Simulation summary

According to DFT-PBEsol, the band of the Si-H stretch of SiH bonded to three Si (5 modes per cell) at the reacting site before the step Si-H* + MoCl5 → Si-MoCl4* + HCl on Si(100)-(2×1), with one H on each dimer atom (1.2 nm² cell) has an intensity-weighted average harmonic wavenumber of 2097 cm-1. At the DFT-PBEsol level, the band of the bend of OH bonded to Si (mixed with the motion of the slab's own bonds; the higher in wavenumber of 2 such; one mode per cell) at the reacting site before the step O-H* + Si(nPr)Cl3 → O-SiCl3* + C3H8 on low-cristobalite SiO2(101) (single-silanol coverage: 4.9 nm⁻²) (1.6 nm² per periodic cell) (remark: such values missed their lab check in r2SCAN+rVV10) shows an ω_harm of 990 cm-1.